First-principles data

Formula	Symmetry	Theory	N(EF) with SOC [per eV per atom]
CoTeS	P3m1	r²SCAN+rVV10	0.47